[DFT (r2SCAN)] amorphous In-Ga-Zn-O (In:Ga:Zn = 1:1:2), O atom (bonded to 1 In, 1 Ga and 1 Zn; 3.22 Å from the defect) at an O vacancy (charge +2; the missing O was bonded to 1 Ga and 3 Zn; nearest metals Zn at 2.2 Å, Zn at 2.3 Å, Zn at 2.3 Å, Ga at 2.7 Å and Zn at 3.2 Å) (remark: not checked against measurements; a learned potential made the glass; without the cell's charged background, about 0.2 eV higher per unit of positive charge; with the core hole its sign may differ): O 1s binding energy shift in the initial-state approximation, relative to the O mean in the pristine film = 0.25 eV, defect-induced initial-state shift in the O 1s binding energy of the same atom = 0.34 eV
[ωB97X-D3(BJ)] gas-phase proton-transfer reaction InCl3 + PH3 → In(PH2)Cl2 + HCl: new In–P bond length in the first product = 2.44 Å, Mayer's bond order for the new indium-phosphorus bond in the first-listed product = 1.08, Hirshfeld charge of In in the first product = 0.56 e, length of the new hydrogen–chlorine bond in the second reaction product = 1.28 Å, Mayer's bond order for the new hydrogen-chlorine bond in the second-listed product = 0.99